Computed values

When Cd₂Al₃O₆ (I4̄3m, no. 217) is calculated with r2SCAN, the density is 4.34 g/cm³ and the cohesive energy is 5.26 eV/atom.
We ran r2SCAN+rVV10 on Tl₂BrCl (Fm3̄m, no. 225) (remark: without LO-TO splitting) and found that its top optical phonon is 119 cm⁻¹.
When CuMg₂I₂Br₃ (P2₁/m, no. 11) is calculated with r2SCAN, the volume is 31 Å³ per atom.
We ran r2SCAN+rVV10 on Br₂ClF (P2₁/m, no. 11) and found that its net moment is 0.0 μB per atom.
We ran PBEsol, of the electrons alone on Na₅CuO₂Te (P4/mmm, no. 123) and found that its refractive index is 1.991 and its birefringence is 0.008.
When rhombohedral CaC₆ is calculated with r2SCAN with the coupling to phonons, the Sommerfeld coefficient γ in r2SCAN is 6.09 mJ/(mol K²).
When Li₂Zr₅S₈ (C2/m, no. 12) is calculated with r2SCAN, the density is 4.27 g/cm³, the energy above competing phases is 49 meV/atom, the cohesive energy is 5.45 eV/atom and the states at Fermi level is 0.43 per eV per atom.
We ran PBEsol on SrNiP (P6̄m2, no. 187) and found that its product of λ and the phonons' mean square energy is 171 meV² and its logarithmic mean energy of the phonons that couple is 19.9 meV.